{"compound": "gas-phase reaction NbHCl4 → NbCl3 + HCl", "method": "CCSD(T)//PBE0-D3(BJ)", "remark": "not checked against measurements", "reaction enthalpy change, ΔH_rxn (298 K) [kJ/mol]": 160.7}
{"compound": "gas-phase ligand-exchange reaction GeH4 + SiH3N(CH3)2 → GeH3N(CH3)2 + SiH4", "method": "r²SCAN-D4//ωB97X-D3(BJ)", "remark": "not checked against measurements", "enthalpy change from reactants to products at 298 K [kJ/mol]": 45.7}
{"compound": "gas-phase reaction GaMe2(OtBu) → GaMe2(OH) + Me2C=CH2", "method": "CCSD(T)//PBE0-D3(BJ)", "remark": "not checked against measurements", "reaction enthalpy change, ΔH_rxn (298 K) [kJ/mol]": 56.6}
{"compound": "protonolysis reaction TiBr4 + (CH3)2NNH2 → Ti(CH3N(CH3)NH)Br3 + HBr in the gas phase", "method": "PBE0-D3(BJ)//ωB97X-D3(BJ)", "remark": "the same calculation in ωB97M-V missed its lab check on transition metals' reaction enthalpies", "enthalpy change from reactants to products at 298 K [kJ/mol]": -8.1}
{"compound": "gas-phase protolysis Ti(N(CH3)2)3Cp + HCl → Ti(N(CH3)2)2CpCl + HN(CH3)2", "method": "PBE0-D3(BJ)//ωB97X-D3(BJ)", "remark": "the same calculation in ωB97M-V missed its lab check on transition metals' reaction enthalpies", "enthalpy change from reactants to products at 298 K [kJ/mol]": -108.1}
{"compound": "the gas-phase insertion SiH2I2 + SiCl2 → SiH2ISiCl2I", "method": "CCSD(T)//ωB97X-D3(BJ)", "enthalpy change from reactants to products at 298 K [kJ/mol]": -145.3}
{"compound": "gas-phase reaction MoH2Cp2 + Si(OH)(NH2)3 → MoH2(OSi(NH2)3)Cp + CpH", "system": "second reactant: a molecular model of a silanol on nitride; surface modeled: silicon nitride", "method": "PBE0-D3(BJ)//ωB97X-D3(BJ)", "remark": "not checked against measurements", "enthalpy change from reactants to products at 298 K [kJ/mol]": 138.8}
{"compound": "gas-phase oxidative addition RhCp + SiH2Cl2 → RhH(SiHCl2)Cp", "method": "CCSD(T)//ωB97X-D3(BJ)", "remark": "the same calculation in ωB97M-V missed its lab check on transition metals' reaction enthalpies", "enthalpy change from reactants to products at 298 K [kJ/mol]": -236.2}
{"compound": "gas-phase reaction Al(N(CH3)2)2(acac) → Al(N(CH3)2)2(CH3) + CH3C(O)CHCO", "system": "acac: acetylacetonate", "method": "PBE0-D3(BJ)", "remark": "not checked against measurements", "molar enthalpy of reaction at 298 K [kJ/mol]": 336.9, "entropy change of the reaction at 298 K and 1 bar [J/(mol K)]": 223}
{"compound": "gas-phase reaction Sn(OMe)4 + H2O → Sn(OH)(OMe)3 + MeOH", "method": "CCSD(T)//PBE0-D3(BJ)", "remark": "not checked against measurements", "reaction enthalpy change, ΔH_rxn (298 K) [kJ/mol]": 0.6}
{"compound": "the gas-phase oxidative addition Ru(dmbd)(CO)2 + HCl → RuH(dmbd)Cl(CO)2", "system": "dmbd: 2,3-dimethylbutadiene", "method": "ωB97M-V//ωB97X-D3(BJ)", "remark": "this method missed its lab check on transition metals' reaction enthalpies; a species has a lower, rearranged form; the path may end in a higher isomer of the product", "enthalpy change from reactants to products at 298 K [kJ/mol]": -110.9, "reaction Gibbs free energy (T = 100 °C, p = 1 bar) [kJ/mol]": -52.6, "reaction Gibbs free energy (T = 200 °C, p = 1 bar) [kJ/mol]": -36.9, "reaction Gibbs free energy (T = 300 °C, p = 1 bar) [kJ/mol]": -21.4, "reaction Gibbs free energy (T = 400 °C, p = 1 bar) [kJ/mol]": -6.0}
{"compound": "gas-phase reaction PH2(NHMe) → PH3 + HN=CH2", "method": "ωB97M(2)//PBE0-D3(BJ)", "remark": "not checked against measurements", "reaction enthalpy change, ΔH_rxn (298 K) [kJ/mol]": 92.0}
{"compound": "gas-phase reaction Ru(allyl)2(cod) + NH3 → Ru(allyl)(NH2)(cod) + propene", "system": "cod: 1,5-cyclooctadiene", "method": "CCSD(T)//PBE0-D3(BJ)", "remark": "not checked against measurements", "reaction enthalpy change, ΔH_rxn (298 K) [kJ/mol]": 95.4}
{"compound": "gas-phase reaction Al(CH3)F2 → AlF + CH3F", "method": "rev-vdW-DF2//PBE0-D3(BJ)", "remark": "not checked against measurements", "molar enthalpy of reaction at 298 K [kJ/mol]": 313.4}
{"compound": "gas-phase reaction IrCl(CO)3 → IrCl(CO)2 + CO", "method": "CCSD(T)//PBE0-D3(BJ)", "remark": "not checked against measurements", "molar enthalpy of reaction at 298 K [kJ/mol]": 136.5}
{"compound": "gas-phase reaction ZnCl(NHEt) → ZnCl(NH2) + C2H4", "method": "ωB97M-V//PBE0-D3(BJ)", "remark": "not checked against measurements", "reaction enthalpy change, ΔH_rxn (298 K) [kJ/mol]": 60.6, "Gibbs free energy change of the reaction at 298 K and 1 bar [kJ/mol]": 17, "Gibbs free energy change of the reaction at 500 K and 1 bar [kJ/mol]": -15, "Gibbs free energy change of the reaction at 700 K and 1 bar [kJ/mol]": -46}